Simulation summary

Within DD-r²SCANH, Cu<sub>2</sub>InGaO<sub>4</sub> [C2/m] is found to have a calculated direct gap E<sub>g</sub>,dir of 2.481 eV. Within PET-MAD-S 1.6 (machine-learned potential), Hg<sub>2</sub>Ge<sub>2</sub>P<sub>3</sub>Bi [C2] is found to have a bulk modulus B of 61 GPa. Within PBEsol+SOC, 1T-VS2 [P-3m1] (+2.25% shear strain between [11-20] and [0001]) is found to have a mean density of states in a window of roughly ±0.2 eV centred on E<sub>F</sub> of 0.620 states/eV per atom, a largest single-site spin moment (m<sub>max</sub>) of 0.539 μB and a max. abs. orbital moment on a single atom of 0.006 μB. Within DFT (PBEsol), CaCu2As2 [P-3m1] (remark: without LO-TO splitting) is found to have a highest optical phonon frequency at Γ of 228 1/cm. Ta<sub>2</sub>VCrCo<sub>2</sub> [C2/m] was studied in r2SCAN meta-GGA, where its atomic volume equals 13.3 Å³/atom. Ca<sub>2</sub>AuCu [Fm-3m] was studied in vdW-DF-cx, where its atomic volume equals 22.3 Å³/atom. Within r2SCAN meta-GGA, MgCd<sub>5</sub>S<sub>6</sub> [Cm] is found to have a unit-cell parameter a of 7.152 Å, a cell length b of 12.39 Å, a length of lattice vector c of 7.153 Å, a calculated density of 4.327 g/cm3, an average nearest-neighbour interatomic distance of 2.505 Å and a conventional unit cell angle β of 109.5 degrees. W<sub>2</sub>Mo<sub>2</sub>SSe<sub>7</sub> [P3m1] was studied in r²SCAN+SOC, where its calculated band-gap energy equals 0.57 eV.